Computed values

O18Pt7Sr2 (space group P-1)
functional: DFT-r2SCAN
DOS(EF): 0.18 per eV per atom

Pd4AgAu3 (space group P2/m)
functional: DFT-r2SCAN
DOS(EF): 0.53 per eV per atom

Al12Mg16P (space group R3m)
functional: DFT-r2SCAN
DOS(EF): 0.36 per eV per atom

Ag4La3Zn2 (space group C2/m)
functional: DFT-r2SCAN
DOS(EF): 0.70 per eV per atom

Sc6As3PS2 (space group C2/m)
functional: DFT-r2SCAN
DOS(EF): 0.29 per eV per atom

BiMg4Sn2 (space group P2_1/m)
functional: DFT-r2SCAN
DOS(EF): 0.41 per eV per atom

Ca4In3 (space group R-3)
functional: DFT-r2SCAN
DOS(EF): 0.48 per eV per atom

AgGeSe4Sn2 (space group P2/m)
functional: DFT-r2SCAN
DOS(EF): 0.29 per eV per atom

CFeY2Zn (space group P4/mmm)
functional: DFT-r2SCAN
DOS(EF): 0.58 per eV per atom

Al3InLa (space group Imma)
functional: DFT-r2SCAN
DOS(EF): 0.35 per eV per atom

Mg2Pd3Ti (space group P4/mmm)
functional: DFT-r2SCAN
DOS(EF): 0.70 per eV per atom

AlCuHf2 (space group P4/mmm)
functional: DFT-r2SCAN
DOS(EF): 0.63 per eV per atom

BaIrZn2In (space group P4/mmm)
functional: DFT-r2SCAN
DOS(EF): 0.44 per eV per atom

Ba2NiO5Pd (space group Cmc2_1)
functional: r²SCAN+U
DOS(EF): 0.15 per eV per atom

NbMnAu2 (space group P4/mmm)
functional: DFT-r2SCAN
DOS(EF): 0.55 per eV per atom

Ca2Ni2In (space group C2/c)
functional: DFT-r2SCAN
DOS(EF): 0.53 per eV per atom

CoGaSn (space group F-43m)
functional: DFT-r2SCAN
DOS(EF): 0.64 per eV per atom

AsMnNi14 (space group P4/mmm)
functional: DFT-r2SCAN
DOS(EF): 1.20 per eV per atom

Ga2La3Zn4 (space group C2/m)
functional: DFT-r2SCAN
DOS(EF): 0.59 per eV per atom

Fe3NNi (space group Pm-3m)
functional: DFT-r2SCAN
DOS(EF): 0.73 per eV per atom

CoLa2P3Rh4 (space group P-4m2)
functional: DFT-r2SCAN
DOS(EF): 0.57 per eV per atom

rhombohedral C6Ca
functional: DFT-r2SCAN
DOS(EF): 0.20 per eV per atom

Al2BCaRu2 (space group P4/mmm)
functional: DFT-r2SCAN
DOS(EF): 0.36 per eV per atom

Al2Ga2Sr (space group I4/mmm)
functional: DFT-r2SCAN
DOS(EF): 0.22 per eV per atom